First-principles data

SnSi7 [P-4m2], biaxially strained by +0.5% in the (001) plane by GFN1-xTB (tight binding) => volume 23.2 Å³/atom